First-principles data

DFT-PBEsol run on Sn2SSe, sheet, +2.25% biaxial strain in its plane finished: mean distance to the nearest neighbour = 2.620 Å, height between the outermost atoms = 2.720 Å, shortest distance from S to its first shell of neighbours = 2.555 Å, longest distance from S to its first shell of neighbours = 2.761 Å
HSE06+D3 run on C2H18CdN2O12S2 (space group P-1, no. 2), ε_biax = +1.6% in the (001) plane, all other strains zero finished: mean distance to the nearest neighbour = 1.177 Å, shortest distance from O to its first shell of neighbours = 0.979 Å, longest distance from O to its first shell of neighbours = 1.482 Å
DFT-r2SCAN run on ZrNbF6 (space group Fm-3m), on the lattice of TiNbF6 (remark: doubtful) finished: mean distance to the nearest neighbour = 2.010 Å, mean distance from the Zr site to its 6 nearest neighbours = 2.010 Å
r2SCAN+rVV10 run on MoOBr2 (space group C2/m, no. 12), ε_biax = +3.6% in the (100) plane, all other strains zero finished: mean distance to the nearest neighbour = 2.275 Å, shortest distance from O to its first shell of neighbours = 1.951 Å, longest distance from O to its first shell of neighbours = 1.951 Å
DFT-r2SCAN run on rutile IrO2, +3.38% shear, axes [100] and [001] finished: mean distance to the nearest neighbour = 1.959 Å, shortest distance from Ir to its first shell of neighbours = 1.959 Å, longest distance from Ir to its first shell of neighbours = 2.002 Å
DFT-r2SCAN run on Pd4NiCuSn2 (space group Pmmm, no. 47), +3% shear, axes [010] and [001] finished: mean distance to the nearest neighbour = 2.688 Å, shortest distance from Ni to its first shell of neighbours = 2.653 Å, longest distance from Ni to its first shell of neighbours = 2.802 Å
r2SCAN+rVV10 run on SnSe2 (space group R-3m, no. 166), using the PtSe2 cell parameters finished: mean distance to the nearest neighbour = 2.656 Å, mean distance from the Sn site to its 6 nearest neighbours = 2.656 Å
DFT-r2SCAN run on TaRuCo2 (space group P4/mmm, no. 123), uniaxial strain ∥ [100]: +2.4%, transverse dimensions constant finished: mean distance to the nearest neighbour = 2.619 Å, shortest distance from Co to its first shell of neighbours = 2.619 Å, longest distance from Co to its first shell of neighbours = 2.653 Å